amorphous HfO2 with a surface fluorine density of 6.7 nm⁻², O atom (bonded to C, and to Hf of the surface) of intact adsorbed CO2, 0.84 nm⁻² coverage | r2SCAN ΔSCF on r2SCAN+rVV10 geometries (remark: not checked against measurements; one small patch, and a learned potential made the glass; the surface is metastable, as it has a lower form; a bond of the surface opens) | O 1s binding energy shift relative to O bonded to C in gas-phase CO2: -0.09 eV | initial-state contribution to the oxygen 1s chemical shift from oxygen bonded to carbon in CO2 vapour: 1.43 eV | O 1s BE shift due to final-state effects, referenced to O bound to C in CO2 vapor: -1.52 eV